DFT results

| compound | space group | system | theory | result |
|---|---|---|---|---|
| tetragonal TiTaO4 | #115 | - | RPBE | mean density of states in a window of roughly ±0.2 eV centred on EF 0.627 states/eV per atom; spin polarization around the Fermi energy 87.46 %; largest on-site spin moment 0.570 Bohr magnetons |
| monoclinic TiNb2TaC4 | #10 | under biaxial strain of -0.8% in the (010) plane | DFT-PBE | mean density of states in a window of roughly ±0.2 eV centred on EF 0.352 states/eV per atom; strain-induced change in total energy 3.000 meV/atom; mean in-plane stress (negative in compression) -5.182 GPa |